According to GGA-PBEsol, CrB-type nickel monoboride (-2.4% biaxial strain in the (100) plane) has a first-shell B bond distance (max.) of 1.752 Å and an out-of-plane strain ε⊥ for the (100) orientation of 2.903 %. At the GGA-PBEsol level, CrB-type niobium monoboride (+1% uniaxial strain along [010]) shows a first-shell B bond distance (max.) of 1.874 Å and an average strain perpendicular to the loading direction of -0.191 %.